First-principles data

Ni8Al2P (Immm) / DFT-LDA / mean density of states in a window of roughly ±0.4 eV centred on EF: 0.736 states/eV per atom
Ti₃C (No. 62) / DFT-LDA / mean density of states in a window of roughly ±0.4 eV centred on EF: 0.841 states/eV per atom